crystal  symmetry  system  theory  remark  result
MoNbN2  P4/mmm  -  PET-MAD-S 1.6 (machine-learned potential)  -  min. optical phonon freq. at Γ (imag. as negative) -375.1 cm-1
orthorhombic RuCoPtSi6  Cmmm  -  PBE  -  density of electronic states g(E) within roughly 0.4 eV on either side of the Fermi level 0.373 states/eV per atom; total energy with respect to the I4mm-ordered phase -1.931 meV atom⁻¹
trigonal ordered SnS1.5Se0.5  P3m1  +1.5% biaxial strain in the (0001) plane, other dimensions held  HSE06@PBE  -  calculated lowest direct bandgap 1.676 eV
tetragonal YCoGe5  P4/mmm  -  r2SCAN  -  density of electronic states g(E) within roughly 0.2 eV on either side of the Fermi level 0.539 states/eV per atom
trigonal La2MgIn9  P-3m1  -3% biaxial strain in the (0001) plane  r2SCAN  -  density of electronic states g(E) within roughly 0.4 eV on either side of the Fermi level 0.424 states/eV per atom; strain-induced change in total energy 19.19 meV atom⁻¹; mean biaxial stress (tension positive) -4.157 GPa
orthorhombic Sn5SSe2Te2  Imm2  +3% biaxial strain in the (100) plane  PBE  -  strain-induced change in total energy 9.896 meV atom⁻¹; mean biaxial stress (tension positive) 1.596 GPa
trigonal GaAlAsSb  P3m1  +1.6% biaxial strain in the (0001) plane  PET-OMat-S (machine-learned potential)  -  min. optical phonon freq. at Γ (imag. as negative) 54.86 cm-1
orthorhombic Pb3ZrSn2O9  Pmm2  +1% biaxial strain in the (001) plane, other dimensions held  PBEsol  doubtful  harmonic average of the effective mass of holes over crystal directions 1.726 mₑ